Computed values

Task: estimate the r2SCAN-D4//ωB97X-D3(BJ) result for the gas-phase reaction MoO2Br2 + SiH3OH → MoO2(OSiH3)Br + HBr (second reactant: a molecular model of a lone silanol, in its smallest model; surface modeled: silica) (remark: not checked against measurements).
Answer: ΔH‡(298 K) relative to separated reactants on the singlet surface 27.9 kJ/mol

Q: What does ωB97M(2)//PBE0-D3(BJ) give for the gas-phase reaction GeCl3(NEt2) → GeHCl3 + EtN=CHMe (remark: not checked against measurements)?
A: The one-step activation enthalpy at 298 K is 278.8 kJ/mol.

Q: What does ωB97M(2)//PBE0-D3(BJ) give for the gas-phase reaction Sc(OiPr)3 + NH3 → Sc(NH2)(OiPr)2 + iPrOH (remark: not checked against measurements; the saddle lies below the separated products; the reactants first form a complex; the barrier from the reactants' complex may be much higher)?
A: The HTS − ΣH(separated reactants) at 298 K, one step is -29.4 kJ/mol.

Q: What does PBE0-D3(BJ) give for the gas-phase reaction GeH3(NCO) → GeH2 + HNCO (remark: not checked against measurements)?
A: The one-step activation enthalpy at 298 K is 235.4 kJ/mol and the entropy of activation at 298 K and 1 bar (one step) is 1 J/(mol K).

Task: estimate the PBE0-D3(BJ)//ωB97X-D3(BJ) result for the gas-phase reaction Ru(tmm)(CO)2 + Si(NH2)(OSiH3)3 → RuH(NHSi(OSiH3)3)(tmm)(CO)2 (second reactant: a molecular model of an amino group on oxide; surface modeled: silicon oxynitride; tmm: trimethylenemethane) (remark: not checked against measurements).
Answer: activation enthalpy at 298 K relative to the separated reactants on the triplet surface 192.4 kJ/mol

Q: What does PBE0-D3(BJ) give for the gas-phase reaction SbH2(OtBu) → SbH2(OH) + Me2C=CH2 (remark: not checked against measurements)?
A: The one-step activation enthalpy at 298 K is 223.2 kJ/mol and the entropy of activation at 298 K and 1 bar (one step) is 11 J/(mol K).

Task: estimate the ωB97M-V//PBE0-D3(BJ) result for the gas-phase reaction AsH2Ph → AsH + C6H6 (remark: not checked against measurements; the program warned about an electronic state; the products need a change of spin).
Answer: one-step activation enthalpy at 298 K 184.9 kJ/mol, single-step Gibbs free energy barrier at 298 K and 1 bar 184 kJ/mol, single-step Gibbs free energy barrier at 500 K and 1 bar 184 kJ/mol and single-step Gibbs free energy barrier at 700 K and 1 bar 184 kJ/mol

Q: What does r2SCAN-D4//ωB97X-D3(BJ) give for the gas-phase oxidative addition IrCp(CO) + H2O → IrHCp(OH)(CO) (remark: the same calculation in ωB97M-V missed its lab check on activation energies; strong spin-orbit coupling is left out)?
A: The ΔH‡(298 K) relative to separated reactants on the singlet surface is -41.4 kJ/mol.

Q: What does PBE0-D3(BJ)//ωB97X-D3(BJ) give for the reaction of WOCl₄ with HI to form WOCl₃I and HCl in the gas phase (remark: the same calculation in ωB97M-V missed its lab check on activation energies)?
A: The ΔH‡(298 K) relative to separated reactants on the singlet surface is 34.0 kJ/mol.

Q: What does ωB97M-V//ωB97X-D3(BJ) give for gas-phase abstraction from MoF₆ by atomic hydrogen to form MoF₅ and HF (remark: this method missed its lab check on activation energies)?
A: The doublet TS enthalpy relative to isolated reactants (T = 298 K) is 35.1 kJ/mol.

Q: What does PW6B95-D3(BJ)//ωB97X-D3(BJ) give for the gas-phase reaction Ru(C2H5)Cp(CO) + Si(OH)3(Si(OH)3) → Ru(Si(OH)3)2(C2H5)Cp(CO) (second reactant: a molecular model of an oxygen vacancy, which is an Si-Si bond; surface modeled: silica) (remark: not checked against measurements)?
A: The ΔH‡(298 K) relative to separated reactants on the singlet surface is 58.5 kJ/mol.

Q: What does r2SCAN-D4//PBE0-D3(BJ) give for the gas-phase reaction Zr(iBu)Cl3 → ZrHCl3 + Me2C=CH2 (remark: not checked against measurements; the saddle lies below the separated products)?
A: The one-step activation enthalpy at 298 K is 93.7 kJ/mol.